transition-state theory on HSE06-D3(BJ)//r2SCAN+rVV10 predicts that the reaction O-H* + BuCCH → O-(BuCCH·H)* (BuCCH = 1-hexyne) on methylated amorphous SiO2 (a model of SiOCH), with 2.8 Si-CH3 and 1.4 OH per nm² (1.45 nm² cell, gas at 10 Pa) (remark: r2SCAN+rVV10 missed its lab check on sticking probabilities; one patch of a glass that a learned potential made; the slab may have a lower form) has a log10 of the net rate per site in s⁻¹ at 150 °C, ignoring competing reactions of -16.3, a log10 of the net rate per site in s⁻¹ at 250 °C, ignoring competing reactions of -13.4, a log10 of the net rate per site in s⁻¹ at 350 °C, ignoring competing reactions of -11.4 and a log10 of the net rate per site in s⁻¹ at 450 °C, ignoring competing reactions of -10.0.

transition-state theory on r2SCAN+rVV10 gives the reaction OH* + EtOH → OEt* + H2O (EtOH = ethanol) on amorphous WO3 with 4.1 OH/nm² (model of the native oxide on W) (1.46 nm² cell, gas at 10 Pa) (remark: this method missed its lab check on sticking probabilities; one patch of a glass that a learned potential made) a log10 of the net rate per site in s⁻¹ at 150 °C, ignoring competing reactions of -5.4, a log10 of the net rate per site in s⁻¹ at 250 °C, ignoring competing reactions of -4.5, a log10 of the net rate per site in s⁻¹ at 350 °C, ignoring competing reactions of -3.8 and a log10 of the net rate per site in s⁻¹ at 450 °C, ignoring competing reactions of -3.3.

transition-state theory on optB88-vdW//r2SCAN+rVV10 gives the reaction [C6H6N]* + Hf(MeCp)2Me(OMe) → Me* + [C6H6N]Hf(MeCp)2(OMe) (Hf(MeCp)2Me(OMe) = methoxo(methyl)bis(methylcyclopentadienyl)hafnium) at a full inhibitor layer of aniline (bound by aniline → C6H6N* + ½ H2; 5.4 per nm²) on clean copper (111) surface (1.48 nm² cell, gas at 10 Pa) (remark: not checked against measurements; a surface atom is drawn up, over an unknown barrier; an inhibitor lifts off the surface, over an unknown barrier; from a constrained structure, not a true saddle; its electronic state is in doubt; the final products' energy is unknown; with estimated vibrations) a log10 of the net rate per site in s⁻¹ at 150 °C, ignoring competing reactions of -22.0, a log10 of the net rate per site in s⁻¹ at 250 °C, ignoring competing reactions of -18.4 and a log10 of the net rate per site in s⁻¹ at 350 °C, ignoring competing reactions of -16.0.

transition-state theory on rev-vdW-DF2//r2SCAN+rVV10 gives the reaction H2 → H* + H* on amorphous MoO3 with 4.1 × 10¹⁴ OH/cm² (model of Mo native oxide) (1.46 nm² cell, gas at 10 Pa) (remark: r2SCAN+rVV10 missed its lab check on barriers; one patch of a glass that a learned potential made; the product can fall back, so it assumes a further step that takes 1 s; with estimated vibrations) a log10 of the net rate per site in s⁻¹ at 150 °C, ignoring competing reactions of -24.6, a log10 of the net rate per site in s⁻¹ at 250 °C, ignoring competing reactions of -22.1, a log10 of the net rate per site in s⁻¹ at 350 °C, ignoring competing reactions of -20.4 and a log10 of the net rate per site in s⁻¹ at 450 °C, ignoring competing reactions of -19.2.

transition-state theory on r2SCAN+rVV10 gives the reaction Hf(OtBu)4 → Hf(OtBu)3* + OtBu* (Hf(OtBu)4 = tetrakis(tert-butoxo)hafnium) at a full inhibitor layer of aniline (bound by aniline → C6H6N* + ½ H2; 1.9 per nm²), less one molecule per cell, on clean ruthenium (0001) surface (1.57 nm² cell, gas at 10 Pa) (remark: not checked against measurements; the product can fall back, so it assumes a further step that takes 1 s; with estimated vibrations) a log10 of the net rate per site in s⁻¹ at 150 °C, ignoring competing reactions of 1.5, a log10 of the net rate per site in s⁻¹ at 250 °C, ignoring competing reactions of 1.1 and a log10 of the net rate per site in s⁻¹ at 350 °C, ignoring competing reactions of -1.7.

transition-state theory on optB88-vdW//r2SCAN+rVV10 predicts that the reaction C4H12NSi* + H2 → C4H13NSi + H* at a full inhibitor layer of bis(dimethylamino)dimethylsilane (bound by SiMe2(NMe2)2 + H* → SiC4H12N* + C2H7N; 2.0 per nm²) on amorphous TiO2 surface with an OH density of 4.1 nm⁻² (1.46 nm² cell, gas at 10 Pa) (remark: r2SCAN+rVV10 missed its lab check on layers' densities and losses; one patch of a glass that a learned potential made; the loss may only thin the layer; the saddle covers only part of the step; with estimated vibrations) has a log10 of the net rate per site in s⁻¹ at 150 °C, ignoring competing reactions of -23.4, a log10 of the net rate per site in s⁻¹ at 250 °C, ignoring competing reactions of -18.5, a log10 of the net rate per site in s⁻¹ at 350 °C, ignoring competing reactions of -15.3 and a log10 of the net rate per site in s⁻¹ at 450 °C, ignoring competing reactions of -12.9.

transition-state theory on optB88-vdW//r2SCAN+rVV10 predicts that the reaction O-H* + HfCp(NMe2)3 → O-Hf(C5H5)(NMe2)2* + HNMe2 (HfCp(NMe2)3 = (cyclopentadienyl)tris(dimethylamido)hafnium) at a full inhibitor layer of hexafluoroacetylacetone (enol) (bound by Hhfac + OH* → C5HO2F6* + H2O; 2.5 per nm²), less one molecule per cell, on amorphous HfO2 surface with an OH density of 6.7 nm⁻² (1.19 nm² cell, gas at 10 Pa) (remark: not checked against measurements; from a constrained structure, not a true saddle; one patch of a glass that a learned potential made; the reference layer relaxed to a lower form; with estimated vibrations) has a log10 of the net rate per site in s⁻¹ at 150 °C, ignoring competing reactions of -4.1, a log10 of the net rate per site in s⁻¹ at 250 °C, ignoring competing reactions of -4.6 and a log10 of the net rate per site in s⁻¹ at 350 °C, ignoring competing reactions of -5.0.

transition-state theory on HSE06-D3(BJ)//r2SCAN+rVV10 gives the reaction [C2H2N3]* + HfCl4 → Cl* + [C2H2N3]HfCl3 at a full inhibitor layer of 1,2,4-triazole (bound by triazole + NH2* → C2H2N3* + NH3; 3.4 per nm²) on amorphous Si3N4 with 4.3 NH2 and 4.3 NH per 100 Å² of surface (1.16 nm² cell, gas at 10 Pa) (remark: not checked against measurements; its edge-sharing tetrahedra may be unusually reactive; one patch of a glass that a learned potential made; the slab has a lower form; with estimated vibrations) a log10 of the net rate per site in s⁻¹ at 150 °C, ignoring competing reactions of -14.3, a log10 of the net rate per site in s⁻¹ at 250 °C, ignoring competing reactions of -9.2 and a log10 of the net rate per site in s⁻¹ at 350 °C, ignoring competing reactions of -6.8.